Simulation summary

| formula | space group | system | functional | remark | quadrupole coupling eQVzz/h of ¹⁷O [MHz] | net spin on the atom (in its Voronoi cell) [electrons] |
|---|---|---|---|---|---|---|
| quartz (silica) | P3221 | N(O)-F(i) pair, charge +1, spin 1/2, about C1 symmetry, nucleus: O with 2 Si at 1.58 to 1.64 Å, 2.68 Å from the atom with the most spin | r2SCAN on HSE06 geometries | - | -5.22 | 0.025 |
| orthorhombic hafnium oxide (HfO2) | Pca21 | Va(O), charge -1, spin 1/2, on the O site with 4 Hf at a mean 2.18 Å, about C1 symmetry, nucleus: O with 3 Hf at 2.01 to 2.18 Å, 2.18 Å from the atom with the most spin | r2SCAN on HSE06 geometries | the electron may be partly the host's own | 1.78 | 0.055 |